Computed values

monoclinic Ac₄N₂Se₃ (C2/m) was studied in DFT-PBEsol, where its density equals 7.908 g/cm³, its mean distance to the nearest neighbour equals 2.602 Å, its lattice constant a equals 14.11 Å, its lattice constant b equals 4.247 Å, its lattice constant c equals 9.937 Å and its β of the conventional cell equals 124.2 °.
cubic ScRhTe (F4̄3m) was studied in DFT-HSE06, where its volume equals 20.4 Å³ per atom.
Within HISS, MoP (P-6m2) (+1% biaxial strain in the (11-20) plane) is found to have a lowest optical phonon at the zone centre (negative if imaginary) of 421.8 cm⁻¹.
tetragonal LaNiGe₂Sn (I4mm) (with the lattice vectors of LaPtGe₂Sn) was studied in DFT-HSE06, where its lowest optical phonon at the zone centre (negative if imaginary) equals 76.59 cm⁻¹.
Within PET-OMat-S (machine-learned potential), orthorhombic CaCdZn₂Se₄ (Pmm2) (remark: doubtful: the cell is unstable against strain in DFT) is found to have a shear modulus (Hill average) of 10.02 GPa, a Young's modulus (Hill average) of 27.97 GPa, a Poisson's ratio (Hill average) of 0.396, a longitudinal speed of sound in a polycrystal of 3.617 km/s, a transverse speed of sound in a polycrystal of 1.499 km/s and an elastic Debye temperature of 166.5 K.
Within WC, B2 AuMg (Pm-3m) (+2.25% biaxial strain in the (001) plane) (remark: without LO-TO splitting) is found to have a highest zone-center phonon of 211 cm⁻¹.
Within EV93, rhombohedral LuSc₂AlN₄ (R3m) is found to have an electron effective mass of 0.27 electron masses.
tetragonal Ti₂FeIr₂CuGa₂ (P4̄m2) was studied in HISS, where its computed band gap equals 0.00 eV.
Within DFT-r2SCAN, trigonal KIrS₂ (P3̄m1) is found to have a computed band gap of 1.55 eV.
rhombohedral PdHgF₆ (R3̄) was studied in TASK (remark: doubtful), where its hole mass (harmonic mean over directions) equals 3.132 m_e.
Within r2SCAN+rVV10, beta-PbO (Pbcm) (+1% biaxial strain in the (100) plane) is found to have a computed band gap of 2.43 eV. Experiment gives unstrained PbO (orthorhombic, Pbcm) a band gap of 2.7 eV (indirect).
tetragonal NbCoPtSi₂ (I4̄m2) was studied in DFT-r2SCAN, where its density of states within about 0.2 eV of the Fermi level equals 0.721 states/eV per atom.